When MgTi<sub>2</sub>I<sub>6</sub> (R-3m) is calculated with r2SCAN+rVV10 (remark: the magnetic order is undecided), the maximum local magnetic moment is 1.60 Bohr magnetons and the net magnetization is 0.00 T.
We ran PBEsol+DMFT at 600 K, paramagnetic on V3Al (Fm-3m) (double counting: following, kelvin: 600) and found that its band gap of the paramagnetic state from DMFT is 0.0 eV, its m*/m<sub>DFT</sub> from DMFT is 1.5, its DMFT-calculated electronic heat capacity coefficient per f.u. is 10.5 mJ/(mol K²), its maximum persistent local magnetic moment along one axis in the paramagnetic state (DMFT) is 0.5 Bohr magnetons and its largest DMFT instantaneous local moment m<sub>inst</sub> along the spin quantisation axis is 2.06 Bohr magnetons. Measurements on V3Al (A15, Pm-3n) find a band gap of 0 eV (a metal, no gap).
When LaF3 (Pnma) is calculated with DFT (PBE), the magnetic moment per atom is 0.0 Bohr magnetons per atom.
We ran vdW-DF3-opt2 on Ge<sub>2</sub>SbTe<sub>2</sub> (R3m) and found that its crystallographic density D<sub>x</sub> is 6.17 g/cc.